First-principles data

DFT (PBEsol) predicts that Lu2Ru3Fe3Si4 (P2/m) has a Lu-site bond length averaged over the 20 nearest neighbours of 3.184 Å.